First-principles data

## 4H-SiC (P63mc) with O on 6.25% of the Si sites (3.0×10²¹ cm⁻³), periodic array of neutral dopants, site beside 4 C (quasi-cubic), at the undoped r2SCAN lattice, site symmetry m, no spin-orbit coupling
LAK on r2SCAN geometries results
remark: not checked against measurements; the structure may be peculiar to so small a cell; another form is close in energy, and other methods may prefer it
shift on doping of the fourth-lowest level into which the conduction band edge splits: 0.719 eV
spectral weight of the fourth-lowest level into which the conduction band edge splits: 10 %